Computed values

At the r²SCAN+rVV10 level, ScBi2 (space group I4/mmm) shows a colour CIELAB (L*) of 80, a colour CIELAB (a*) of 0.00, a colour CIELAB (b*) of 1 and a colour CIELAB (C*) of 1. At the r²SCAN level, Ti₅GaSb₃ (space group #193) shows a colour CIELAB (L*) of 75, a colour CIELAB (a*) of 0.00, a colour CIELAB (b*) of 4 and a colour CIELAB (C*) of 4. According to r²SCAN+rVV10, Cs5Pb2S4 (space group C2/m) has a colour CIELAB (L*) of 49, a colour CIELAB (a*) of 1, a colour CIELAB (b*) of 0.00 and a colour CIELAB (C*) of 1. According to r²SCAN, Sr₂IrCu₃Sn₄ (space group #115) has a colour CIELAB (L*) of 77, a colour CIELAB (a*) of 7, a colour CIELAB (b*) of 9 and a colour CIELAB (C*) of 11. According to r²SCAN, Ba₃Rh₇In₂ (space group #166) has a colour CIELAB (L*) of 80, a colour CIELAB (a*) of 0.00, a colour CIELAB (b*) of 5 and a colour CIELAB (C*) of 5. According to r²SCAN, Zr₇Ir₂Te₂ (space group #44) has a colour CIELAB (L*) of 76, a colour CIELAB (a*) of 0.00, a colour CIELAB (b*) of 3 and a colour CIELAB (C*) of 3. According to r²SCAN, Zr₃Al₄C₆ (space group #166) has a colour CIELAB (L*) of 59, a colour CIELAB (a*) of 4, a colour CIELAB (b*) of -5 and a colour CIELAB (C*) of 6. According to r²SCAN, Ti₂CN (space group #166) has a colour CIELAB (L*) of 61, a colour CIELAB (a*) of 1, a colour CIELAB (b*) of -8 and a colour CIELAB (C*) of 8. According to r²SCAN+rVV10, Bi2In2Te5 (space group P-3m1) has a colour CIELAB (L*) of 83, a colour CIELAB (a*) of 0.00, a colour CIELAB (b*) of -4 and a colour CIELAB (C*) of 4. At the r²SCAN level, Y₃PtAl₃ (space group #12) shows a colour CIELAB (L*) of 76, a colour CIELAB (a*) of -1, a colour CIELAB (b*) of 5 and a colour CIELAB (C*) of 5. At the r²SCAN level, Y₂Au₂Al (space group #127) shows a colour CIELAB (L*) of 78, a colour CIELAB (a*) of 8, a colour CIELAB (b*) of 7 and a colour CIELAB (C*) of 11. According to r²SCAN, shandite-type Pd₃Pb₂Se₂ has a colour CIELAB (L*) of 75, a colour CIELAB (a*) of 0.00, a colour CIELAB (b*) of -1 and a colour CIELAB (C*) of 1. At the r²SCAN level, MgCo₂B₆ (space group #71) shows a colour CIELAB (L*) of 75, a colour CIELAB (a*) of 1, a colour CIELAB (b*) of 11 and a colour CIELAB (C*) of 11. According to r²SCAN, Y₃Pd₁₂Sn (space group #123) has a colour CIELAB (L*) of 76, a colour CIELAB (a*) of 2, a colour CIELAB (b*) of -6 and a colour CIELAB (C*) of 6. According to r²SCAN, Ni₄PtIn (space group #216) has a colour CIELAB (L*) of 83, a colour CIELAB (a*) of -1, a colour CIELAB (b*) of 5 and a colour CIELAB (C*) of 5. According to r²SCAN+rVV10, CaBi (space group #123) has a colour CIELAB (L*) of 83, a colour CIELAB (a*) of 1, a colour CIELAB (b*) of 37 and a colour CIELAB (C*) of 37.